Calculated properties

* hydroxylated (0001) slab of wurtzite ZnO (bridging OH: 5.6 nm⁻²), surface Zn atom (bonded to 3 O, and to O of the adsorbate; 1.5 Å below the adsorbate-free surface's top heavy atom) beside the adsorbed product of the step O-Sn(iPr)(NMe2)2* + H2O → O-Sn(iPr)(NMe2)(OH)* + HNMe2 (earlier: Sn(iPr)(NMe2)3 binds at O-H and loses NMe2 as HNMe2), 0.92 nm⁻² coverage: r2SCAN ΔSCF on r2SCAN+rVV10 geometries (remark: its lab check passed, but had no case like this; the slab has an unscreened polarization field; the slab's own field lowers the top's lines by roughly 0.2 eV against the substrate's; the product may have lower forms) E<sub>B</sub>(Zn 2p3/2) − E<sub>B</sub>(substrate Zn 2p3/2) -0.08 eV, Zn 2p3/2 BE shift from the substrate line (initial-state part only) -0.16 eV